First-principles data

dissociation of adsorbed MoCl4 into adsorbed MoCl3 and Cl on Cl-precovered Mo(110) (5.3 Cl atoms per nm²), 1.12 nm² cell by harmonic transition-state theory on RPBE//rev-vdW-DF2 (remark: the layer rearranges into a higher form than its reference, and a lower one may exist; it may split as it lands; may be too fast, as any rise to the separated fragments isn't counted; further bonds break past the saddle) => 200 °C forward rate constant, log10(k/s⁻¹) 6.0, 300 °C forward rate constant, log10(k/s⁻¹) 7.2, 400 °C forward rate constant, log10(k/s⁻¹) 8.0
CH2NC(CH3)NC* + O* → CHNC(CH3)NC* + OH* on Ru(10-15) by harmonic transition-state theory on rev-vdW-DF2 (remark: this method missed its lab check on barriers) => 200 °C forward rate constant per site at unit coverages, log10(k/s⁻¹) -3.7, 300 °C forward rate constant per site at unit coverages, log10(k/s⁻¹) -0.8, 400 °C forward rate constant per site at unit coverages, log10(k/s⁻¹) 1.3, log10 of the site-normalized backward rate constant in s⁻¹ at unit coverages, 300 °C 0.8
surface reaction CH2CCH2_ads → CH2CCH_ads + H_ads on single-crystal Ir(111) by harmonic transition-state theory on r2SCAN+rVV10//rev-vdW-DF2 (remark: the same calculation in rev-vdW-DF2 missed its lab check on barriers) => 200 °C forward rate constant, log10(k/s⁻¹) 10.0, 300 °C forward rate constant, log10(k/s⁻¹) 10.5, 400 °C forward rate constant, log10(k/s⁻¹) 10.8, log10 of the site-normalized backward rate constant in s⁻¹ at unit coverages, 300 °C 7.8, log10 of the fraction of gas-phase collisions with the surface that lead to reaction at 300 °C 0.0
CH2N* → HCN* + H* on Al/Sc-terminated Al3Sc(111) by harmonic transition-state theory on optB88-vdW//rev-vdW-DF2 (remark: the same calculation in rev-vdW-DF2 missed its lab check on barriers) => 200 °C forward rate constant, log10(k/s⁻¹) 3.3, 300 °C forward rate constant, log10(k/s⁻¹) 4.9, 400 °C forward rate constant, log10(k/s⁻¹) 6.1, log10 of the site-normalized backward rate constant in s⁻¹ at unit coverages, 300 °C 5.8
reaction Ti(N(CH3)2)(Cp)* → Ti(N(CH3)2)* + (Cp)* on Al-terminated Al3Ti(110) by harmonic transition-state theory on rev-vdW-DF2 (remark: this method missed its lab check on barriers; the program warned about an electronic state) => 200 °C forward rate constant, log10(k/s⁻¹) -10.0, 300 °C forward rate constant, log10(k/s⁻¹) -5.8, 400 °C forward rate constant, log10(k/s⁻¹) -2.9, log10 of the site-normalized backward rate constant in s⁻¹ at unit coverages, 300 °C 6.3
reaction Hf(N(CH3)2)* → Hf* + N(CH3)2* on Si-terminated HfSi(210) (axes b < c < a) by harmonic transition-state theory on r2SCAN+rVV10//rev-vdW-DF2 (remark: the same calculation in rev-vdW-DF2 missed its lab check on barriers) => 200 °C forward rate constant, log10(k/s⁻¹) -4.0, 300 °C forward rate constant, log10(k/s⁻¹) -1.0, 400 °C forward rate constant, log10(k/s⁻¹) 1.2, log10 of the site-normalized backward rate constant in s⁻¹ at unit coverages, 300 °C 9.4
reaction Al(C2H5)2(EtCp)* → Al(C2H5)(EtCp)* + C2H5* on Al/Ir-terminated IrAl(110) by harmonic transition-state theory on optB88-vdW//rev-vdW-DF2 (remark: the same calculation in rev-vdW-DF2 missed its lab check on barriers) => 200 °C forward rate constant, log10(k/s⁻¹) 7.8, 300 °C forward rate constant, log10(k/s⁻¹) 8.8, 400 °C forward rate constant, log10(k/s⁻¹) 9.5, log10 of the site-normalized backward rate constant in s⁻¹ at unit coverages, 300 °C 5.8, log10 of the fraction of gas-phase collisions with the surface that lead to reaction at 300 °C 0.0
decomposition of adsorbed Ta(CH3CH(CH2)CH3)F4 into adsorbed TaF4 and adsorbed CH3CH(CH2)CH3 on the Al-terminated (110) surface of Al3Ta by harmonic transition-state theory on rev-vdW-DF2 (remark: this method missed its lab check on barriers; the barrier may be too low, as DFT didn't follow the whole path) => 200 °C forward rate constant, log10(k/s⁻¹) 7.5, 300 °C forward rate constant, log10(k/s⁻¹) 8.5, 400 °C forward rate constant, log10(k/s⁻¹) 9.1, log10 of the site-normalized backward rate constant in s⁻¹ at unit coverages, 300 °C 5.4
HCOOH* + Cl* → HCOO* + HCl* on Rh(211) by harmonic transition-state theory on optB88-vdW//rev-vdW-DF2 (remark: the same calculation in rev-vdW-DF2 missed its lab check on barriers; freeing the products takes more than this barrier; a reactant or product has no intact minimum) => 200 °C forward rate constant per site at unit coverages, log10(k/s⁻¹) 4.5, 300 °C forward rate constant per site at unit coverages, log10(k/s⁻¹) 6.0, 400 °C forward rate constant per site at unit coverages, log10(k/s⁻¹) 7.0
CH2NH(ads) → CH2N(ads) + H(ads) on Si-terminated RhSi(011) (MnP type, axes b < a < c) by harmonic transition-state theory on optB88-vdW//rev-vdW-DF2 (remark: the same calculation in rev-vdW-DF2 missed its lab check on barriers) => 200 °C forward rate constant, log10(k/s⁻¹) 5.1, 300 °C forward rate constant, log10(k/s⁻¹) 6.7, 400 °C forward rate constant, log10(k/s⁻¹) 7.9, log10 of the site-normalized backward rate constant in s⁻¹ at unit coverages, 300 °C 6.0, log10 of the fraction of gas-phase collisions with the surface that lead to reaction at 300 °C 0.0
Ti(NH2)F3*-to-Ti(HF)(NH)F2* step over the N/Ti-terminated TiN(100) facet by harmonic transition-state theory on rev-vdW-DF2 (remark: this method missed its lab check on barriers) => 200 °C forward rate constant, log10(k/s⁻¹) -14.2, 300 °C forward rate constant, log10(k/s⁻¹) -9.1, 400 °C forward rate constant, log10(k/s⁻¹) -5.6, lg(k_rev/s⁻¹) at 300 °C 10.8
the reaction CH3C* + O* → CH2C* + OH* on W(110) by harmonic transition-state theory on RPBE//rev-vdW-DF2 => 200 °C forward rate constant per site at unit coverages, log10(k/s⁻¹) -6.0, 300 °C forward rate constant per site at unit coverages, log10(k/s⁻¹) -2.8, 400 °C forward rate constant per site at unit coverages, log10(k/s⁻¹) -0.6, log10 of the site-normalized backward rate constant in s⁻¹ at unit coverages, 300 °C 10.3
Mo(NH3)F2*-to-Mo(NH2)(HF)F* conversion on Mo/N-terminated beta-Mo2N(001) by harmonic transition-state theory on rev-vdW-DF2 (remark: this method missed its lab check on barriers) => 200 °C forward rate constant, log10(k/s⁻¹) 2.3, 300 °C forward rate constant, log10(k/s⁻¹) 4.0, 400 °C forward rate constant, log10(k/s⁻¹) 5.2, lg(k_rev/s⁻¹) at 300 °C 11.2
reaction MoCl5* + Si* → MoCl4* + SiCl* on Si-terminated tetragonal MoSi2(112) precovered with 16.9 Si per nm², 1.24 nm² cell by harmonic transition-state theory on RPBE//rev-vdW-DF2 (remark: the surface itself rearranges; the layer rearranges into a lower form than its reference; the layer has a lower arrangement that the search missed; may be too fast, as any rise to the separated fragments isn't counted) => 200 °C forward rate constant per site at unit coverages, log10(k/s⁻¹) 0.6, 300 °C forward rate constant per site at unit coverages, log10(k/s⁻¹) 2.7, 400 °C forward rate constant per site at unit coverages, log10(k/s⁻¹) 4.2
the reaction Rh(CH3CH(CH2)CH3)* → Rh* + CH3CH(CH2)CH3* on Al/Rh-terminated RhAl(110) by harmonic transition-state theory on rev-vdW-DF2 (remark: this method missed its lab check on barriers) => 200 °C forward rate constant, log10(k/s⁻¹) 3.0, 300 °C forward rate constant, log10(k/s⁻¹) 4.6, 400 °C forward rate constant, log10(k/s⁻¹) 5.8, log10 of the site-normalized backward rate constant in s⁻¹ at unit coverages, 300 °C 8.8
surface reaction CH3CH(CH3)NC(CH3)NC(CH2)CH3_ads → CH3CH(CH3)NC(CH3)NC(CH2)CH2_ads + H_ads on single-crystal Cu(111) by harmonic transition-state theory on r2SCAN+rVV10//rev-vdW-DF2 (remark: the same calculation in rev-vdW-DF2 missed its lab check on barriers) => 200 °C forward rate constant, log10(k/s⁻¹) 3.7, 300 °C forward rate constant, log10(k/s⁻¹) 5.3, 400 °C forward rate constant, log10(k/s⁻¹) 6.4, log10 of the site-normalized backward rate constant in s⁻¹ at unit coverages, 300 °C 5.8
the reaction CHNH2* → CNH2* + H* on Si-terminated NiSi2(111) by harmonic transition-state theory on r2SCAN+rVV10//rev-vdW-DF2 (remark: the same calculation in rev-vdW-DF2 missed its lab check on barriers) => 200 °C forward rate constant, log10(k/s⁻¹) -3.0, 300 °C forward rate constant, log10(k/s⁻¹) -0.2, 400 °C forward rate constant, log10(k/s⁻¹) 1.7, log10 of the site-normalized backward rate constant in s⁻¹ at unit coverages, 300 °C 6.5
the reaction Al(Me-amd)* → Al* + Me-amd* on Ni(111), Me-amd: N,N'-dimethylacetamidinate by harmonic transition-state theory on rev-vdW-DF2 (remark: this method missed its lab check on barriers; DFT didn't follow the whole path) => 200 °C forward rate constant, log10(k/s⁻¹) 0.2, 300 °C forward rate constant, log10(k/s⁻¹) 2.0, 400 °C forward rate constant, log10(k/s⁻¹) 3.2, log10 of the site-normalized backward rate constant in s⁻¹ at unit coverages, 300 °C 11.0
the reaction Co(tmeda)* → Co(CH3N(CH2)CH2CH2N(CH3)CH3)* + H* on Al/Co-terminated CoAl(110), tmeda: tetramethylethylenediamine by harmonic transition-state theory on r2SCAN+rVV10//rev-vdW-DF2 (remark: the same calculation in rev-vdW-DF2 missed its lab check on barriers; the energy of spin polarization is rev-vdW-DF2's; the program warned about an electronic state; the slab's lower magnetic state isn't used) => 200 °C forward rate constant, log10(k/s⁻¹) 4.9, 300 °C forward rate constant, log10(k/s⁻¹) 6.2, 400 °C forward rate constant, log10(k/s⁻¹) 7.2, log10 of the site-normalized backward rate constant in s⁻¹ at unit coverages, 300 °C 3.2
CoF2* → CoF* + F* on Co/Si-terminated CoSi(100) by harmonic transition-state theory on r2SCAN+rVV10//rev-vdW-DF2 (remark: the same calculation in rev-vdW-DF2 missed its lab check on barriers; the energy of spin polarization is rev-vdW-DF2's; no saddle, as the path falls straight to the products; the slab's lower magnetic state isn't used) => 200 °C forward rate constant, log10(k/s⁻¹) 11.4, 300 °C forward rate constant, log10(k/s⁻¹) 11.6, 400 °C forward rate constant, log10(k/s⁻¹) 11.8, log10 of the site-normalized backward rate constant in s⁻¹ at unit coverages, 300 °C 7.6
the reaction SiH2Cl2* → SiHCl2* + H* on Ni-terminated δ-Ni2Si(100) (axes b < a < c) by harmonic transition-state theory on RPBE//rev-vdW-DF2 (remark: it probably has a faster way to split) => 200 °C forward rate constant, log10(k/s⁻¹) 12.3, 300 °C forward rate constant, log10(k/s⁻¹) 12.4, 400 °C forward rate constant, log10(k/s⁻¹) 12.5, log10 of the site-normalized backward rate constant in s⁻¹ at unit coverages, 300 °C 11.8, log10 of the fraction of gas-phase collisions with the surface that lead to reaction at 300 °C 0.0
WI4(a) → WI3(a) + I(a) on the Si-terminated (112) face of the tetragonal polymorph of WSi2 by harmonic transition-state theory on rev-vdW-DF2 (remark: this method missed its lab check on barriers; the surface itself rearranges) => 200 °C forward rate constant, log10(k/s⁻¹) 11.6, 300 °C forward rate constant, log10(k/s⁻¹) 11.7, 400 °C forward rate constant, log10(k/s⁻¹) 11.8, log10 of the site-normalized backward rate constant in s⁻¹ at unit coverages, 300 °C -4.0
the reaction Al(C2H5)(dmap)* → Al(C2H5)* + dmap* on Al-terminated θ-CuAl2(001), dmap: 1-dimethylamino-2-propoxide by harmonic transition-state theory on RPBE//rev-vdW-DF2 (remark: DFT didn't follow the whole path) => 200 °C forward rate constant, log10(k/s⁻¹) 1.7, 300 °C forward rate constant, log10(k/s⁻¹) 3.7, 400 °C forward rate constant, log10(k/s⁻¹) 5.0, log10 of the site-normalized backward rate constant in s⁻¹ at unit coverages, 300 °C 5.7
reaction AlH(N(CH3)3)* → Al(N(CH3)3)* + H* on Al-terminated RuAl(100) by harmonic transition-state theory on rev-vdW-DF2 (remark: this method missed its lab check on barriers) => 200 °C forward rate constant, log10(k/s⁻¹) 4.4, 300 °C forward rate constant, log10(k/s⁻¹) 6.0, 400 °C forward rate constant, log10(k/s⁻¹) 7.1, log10 of the site-normalized backward rate constant in s⁻¹ at unit coverages, 300 °C 9.4